Calculated properties

crystal & symmetry & case & theory & remark & result & experiment \\
\hline
TlHGeF6 & P1 & - & TM & - & calculated E_gap 4.9 eV & - \\
Cu2GeZr & Fm-3m & - & DFT-LDA & without LO-TO splitting & highest optical phonon frequency at Γ 199 cm-1 & - \\
Bi2La3Sb & Immm & - & r2SCAN+SOC & - & calculated E_gap 0.0 eV & - \\
CaMg2CdO4 & Cmmm & -1.5% biaxial strain in the (001) plane & HSE06 hybrid DFT & - & calculated lowest direct band-gap energy E_dir 4.572 eV & - \\
RbAlPH & P63mc & +3% biaxial strain in the (0001) plane & rev-vdW-DF2 & - & volume 23 Å^3/atom & - \\
AgBiSr & P63mc & - & r2SCAN meta-GGA & - & lowest ω_opt(Γ) (< 0 if imaginary) 20.29 cm-1 & - \\
AgAu2In2Sn & P-4m2 & -2.25% equibiaxial strain in (001), other strain components zero & PET-OMAD-S (machine-learned potential) & - & strain-induced change in total energy 11.88 meV/atom; direction-averaged in-plane stress σip (positive for tension) -3.990 GPa & - \\
Cd2GaKSe4 & I-4 & - & DD-r2SCANH & - & calculated E_gap 2.0 eV & - \\
Al5As3GaN3 & P3m1 & - & DFT (PBEsol) & - & C33 191.1 GPa; C44 42.80 GPa; Voigt-Reuss-Hill Poisson ratio ν_VRH 0.307; polycrystalline longitudinal sound velocity 6.312 km s⁻¹; transverse acoustic velocity vT in polycrystalline form 3.333 km s⁻¹; Debye temperature ΘD from the average sound velocity 441.1 K & - \\
GaHfPt & P-6m2 & - & r2SCAN+SOC & - & volume 17 Å^3/atom & - \\
GeLi2PbS3Se & Cm & ε_biax = -1% in the (010) plane & r2SCAN meta-GGA & - & strain-induced change in total energy 0.996 meV/atom; direction-averaged in-plane stress σip (positive for tension) -0.743 GPa & - \\
Ba2Sr2AsBiO & Imm2 & - & HISS & - & calculated E_gap 1.5 eV & - \\
GaOPS3 & P1 & under uniaxial strain of -1.2% in the [001] direction & r2SCAN+rVV10 & - & strain-induced change in total energy 0.279 meV/atom; uniaxial stress (+ tensile, − compressive) -0.365 GPa & - \\
Ba3InO & Pm-3m & - & rMS-RPBEl & - & electronic DOS in a window of about ±0.2 eV centered on the Fermi energy 0.975 states/eV per atom & - \\
lithium metagermanate (Li2GeO3) & Cc & - & optB88-vdW & - & formation energy from the elements -2.1 eV/atom & - \\
strontium stannate (SrSnO3) & R-3 & - & r2SCAN meta-GGA & - & ρ_calc 5.708 g/cm³; average nearest-neighbor distance 2.144 Å; a 5.621 Å; c lattice constant 16.22 Å; average bond length from Sr to its 6 closest atoms 2.537 Å & SrSnO3 (orthorhombic, Pnma): density 6.56 g/cm³ (powder, X-ray density) \\
γ-Ge3N4 & Fd-3m & -2% uniaxial strain along [001] & GW (G0W0@HSE06) & - & calculated lowest direct band-gap energy E_dir 3.467 eV & - \\
TiSe & P-6m2 & - & rVV10 & - & calculated E_gap 0.0 eV & - \\
CoLa2NiO6 & R-3 & [11-20]–[1-100] shear strain: +1.2% & HISS & - & net magnetic moment μ 0.3 μ_B/atom & - \\
stannous chloride (SnCl2) & C2/m & ε_biax = +2.4% in the (100) plane & DD-RSH-CAM & - & calculated lowest direct band-gap energy E_dir 3.847 eV & unstrained SnCl2 (Pnma): band gap 3.9 eV \\
Cu2RhW & P4/mmm & - & DFT (PBEsol) & - & lowest ω_opt(Γ) (< 0 if imaginary) 111.8 cm-1; e-ph resistivity at room temperature (I ∥ ab) 31.36 μΩ-cm; ρph(300 K) along c 68.85 μΩ-cm; electron-phonon coupling constant λ 0.818; 300 K electron mean free path 2.100 nm & - \\
VTa2 & P-3m1 & on the lattice of VMo2 & HSE06 hybrid DFT & - & electronic DOS in a window of about ±0.2 eV centered on the Fermi energy 1.041 states/eV per atom; mean magnitude of the group velocity on the Fermi surface 3.752 10⁵ m/s & - \\
Ag2CuSbTe4 & I-42m & - & r2SCAN meta-GGA & - & volume 31 Å^3/atom & - \\
At2BiH & P63/mmc & - & rev-vdW-DF2 & - & volume 31 Å^3/atom & - \\